DFT results

Hf₃O₃N₂ in R-3m by HSE -> magnetization M 0.00 μB per atom
Ba₂BiZnO₆ in Fm-3m by r²SCAN -> magnetization M 0.10 μB per atom
V2Mo2Fe2Si5 in Ibam by r²SCAN -> magnetization M 0.00 μB per atom
As3Se2 in R-3m by r2SCAN+rVV10 -> magnetization M 0.00 μB per atom
Ba₃Dy₂Ag₂O₅Te₂ in I4/mmm by r2SCAN+rVV10 (remark: 4f moments left out) -> magnetization M 0.00 μB per atom
Ba₃WO₆ in P-1 by r2SCAN+U -> magnetization M 0.00 μB per atom
ZnB₂O₄ in I-4 by HSE -> magnetization M 0.00 μB per atom
Ti3Ni20P6 in Fm-3m by GGA-PBEsol -> magnetization M 0.00 μB per atom
Ta2NbN4 in I4/mmm by r2SCAN+rVV10 -> magnetization M 0.00 μB per atom
Li₅Si₂B₁₂ in P2₁/m by r²SCAN -> magnetization M 0.00 μB per atom
ZnSb₂ in Pna2₁ by r2SCAN+rVV10 -> magnetization M 0.00 μB per atom
CdInGeAsSeBr2 in P3m1 by r2SCANh -> magnetization M 0.00 μB per atom
HgZnBr4 in R-3m by r2SCAN+rVV10 -> magnetization M 0.00 μB per atom
Ti8NbSi2 in Pbam by DFT-LDA -> magnetization M 0.00 μB per atom
Na₃Au₅S₄ in Ccc2 by r²SCAN -> magnetization M 0.00 μB per atom
BPH4 in Amm2 by r2SCAN+rVV10 -> magnetization M 0.00 μB per atom
Ag₃Hg₂In in P2/c by GGA-PBEsol -> magnetization M 0.00 μB per atom
Ga₆Se₅S₄ in Pmmn by HSE06+D3 -> magnetization M 0.00 μB per atom
K₃TeSeSBr in Pm by r²SCAN -> magnetization M 0.00 μB per atom
Hf₃TiSn₄O₁₂ in R-3 by r²SCAN -> magnetization M 0.00 μB per atom
Rb₂BaGeTe₄ in P2₁2₁2 by r2SCAN+rVV10 -> magnetization M 0.00 μB per atom
MgHg2S3 in Imm2 by r2SCAN+rVV10 -> magnetization M 0.00 μB per atom
CeHf₇O₁₆ in P1 by HSE -> magnetization M 0.00 μB per atom
LaTh₂CuAs₄ in I-42d by r²SCAN -> magnetization M 0.00 μB per atom